- an O vacancy near the interface of amorphous HfO2 on monolayer WS2, 6.1 Å into the amorphous HfO2 from interface 2, at a site bonded to 3 Hf: TASK (remark: one site in one model; shallow levels aren't counted; a nearby site is lower; a lower state of another sort isn't counted; a lower structure may be missing) charge state stable throughout the bandgap of single-layer WS2 2 e